Task: estimate the r2SCAN meta-GGA result for Sn occupying Si sites at the (113) twin plane in C54 TiSi₂ (1.4 solute atoms per nm², with a the shortest axis and c the longest) (remark: not checked against measurements).
Answer: minimum E_seg with respect to an equivalent bulk TiSi₂ site (negative if bound) -1.06 eV